DFT results

At the r2SCAN+rVV10 level, amorphous Si30.1B10O29.4N30.6 (remark: a learned potential made the glass) shows a harmonic vibrational heat capacity per unit mass at 500 K of 1.01 J/(g K) and a harmonic vibrational heat capacity per unit mass at 600 K of 1.09 J/(g K).
According to DFT-r2SCAN, Co-Nb-Zr glass (10 at.% Nb and 5 at.% Zr, balance Co) (remark: a learned potential made the glass; some cells are partly ordered) has a harmonic vibrational heat capacity per unit mass at 100 K of 0.225 J/(g K), a harmonic vibrational heat capacity per unit mass at 150 K of 0.296 J/(g K), a harmonic vibrational heat capacity per unit mass at 200 K of 0.332 J/(g K), a harmonic vibrational heat capacity per unit mass at 250 K of 0.351 J/(g K), a harmonic vibrational heat capacity per unit mass at 300 K of 0.362 J/(g K) and a harmonic vibrational heat capacity per unit mass at 400 K of 0.374 J/(g K).
According to r2SCAN+rVV10, amorphous ITO (Sn:In = 80:20) (remark: a learned potential made the glass) has a harmonic vibrational heat capacity per unit mass at 500 K of 0.436 J/(g K) and a harmonic vibrational heat capacity per unit mass at 600 K of 0.450 J/(g K).
At the r2SCAN+rVV10 level, amorphous tantalum strontium zirconium silicon oxide (Ta0.59Sr0.18Zr0.18Si0.05O2.115) (remark: a learned potential made the glass) shows a harmonic vibrational heat capacity per unit mass at 500 K of 0.394 J/(g K) and a harmonic vibrational heat capacity per unit mass at 600 K of 0.408 J/(g K).